We ran r2SCAN+rVV10 on HfNbSe4 (P2/m) and found that its mean Bader charge on hafnium atoms is 2.00 e, its mean Bader charge on niobium atoms is 1.68 e and its mean Bader charge on selenium atoms is -0.92 e.
When InRh5Sc6 (#71) is calculated with r²SCAN, the mean Bader charge on scandium atoms is 1.56 e, the mean Bader charge on rhodium atoms is -1.70 e and the mean Bader charge on indium atoms is -0.85 e.
When CrRhPt2 (I-4m2) is calculated with r²SCAN, the mean Bader charge on chromium atoms is 1.12 e, the mean Bader charge on rhodium atoms is -0.09 e and the mean Bader charge on platinum atoms is -0.51 e.
We ran r2SCAN+rVV10 on AgIn3Te4 (P-4m2) and found that its mean Bader charge on silver atoms is 0.13 e, its mean Bader charge on indium atoms is 0.73 e and its mean Bader charge on tellurium atoms is -0.58 e.
We ran r²SCAN on barium nonahydridorhenate (BaReH9) (#63) and found that its mean Bader charge on barium atoms is 1.60 e, its mean Bader charge on rhenium atoms is 1.25 e and its mean Bader charge on hydrogen atoms is -0.32 e.
When FeGe2La (#65) is calculated with r²SCAN, the mean Bader charge on lanthanum atoms is 1.51 e, the mean Bader charge on iron atoms is 0.02 e and the mean Bader charge on germanium atoms is -0.76 e.
We ran r²SCAN on Ce2Ni3BeSi4 (P-4m2) and found that its mean Bader charge on cerium atoms is 1.50 e, its mean Bader charge on nickel atoms is -0.82 e, its mean Bader charge on beryllium atoms is 1.37 e and its mean Bader charge on silicon atoms is -0.48 e.
We ran r²SCAN on Ru6PdP4 (P-6m2) and found that its mean Bader charge on ruthenium atoms is 0.13 e, its mean Bader charge on palladium atoms is 0.09 e and its mean Bader charge on phosphorus atoms is -0.21 e.
We ran r²SCAN on HfNi2P2 (#164) and found that its mean Bader charge on hafnium atoms is 1.81 e, its mean Bader charge on nickel atoms is 0.11 e and its mean Bader charge on phosphorus atoms is -1.02 e.
When Al2CaSi2Sr (#164) is calculated with r²SCAN, the mean Bader charge on strontium atoms is 1.32 e, the mean Bader charge on calcium atoms is 1.37 e, the mean Bader charge on aluminum atoms is 1.20 e and the mean Bader charge on silicon atoms is -2.54 e.
We ran r2SCAN+rVV10 on BaPdThSe3 (Cmcm) and found that its mean Bader charge on barium atoms is 1.44 e, its mean Bader charge on palladium atoms is -0.28 e, its mean Bader charge on thorium atoms is 2.16 e and its mean Bader charge on selenium atoms is -1.11 e.
We ran r²SCAN on Fe7Pd6 (#55) and found that its mean Bader charge on iron atoms is 0.34 e and its mean Bader charge on palladium atoms is -0.40 e.
We ran r²SCAN on AlLa2MnS6 (#14) and found that its mean Bader charge on lanthanum atoms is 1.96 e, its mean Bader charge on manganese atoms is 1.34 e, its mean Bader charge on aluminum atoms is 2.34 e and its mean Bader charge on sulfur atoms is -1.26 e.
We ran r²SCAN on Pu4Sn3O4 (I4/mmm) and found that its mean Bader charge on plutonium atoms is 1.86 e, its mean Bader charge on tin atoms is -0.72 e and its mean Bader charge on oxygen atoms is -1.31 e.
We ran r²SCAN on Ca2NSbSn (#123) and found that its mean Bader charge on calcium atoms is 1.42 e, its mean Bader charge on tin atoms is 0.34 e, its mean Bader charge on antimony atoms is -1.46 e and its mean Bader charge on nitrogen atoms is -1.73 e.
When La6Sb4O12Se3 (Fd-3m) is calculated with r²SCAN, the mean Bader charge on lanthanum atoms is 2.15 e, the mean Bader charge on antimony atoms is 1.74 e, the mean Bader charge on oxygen atoms is -1.36 e and the mean Bader charge on selenium atoms is -1.19 e.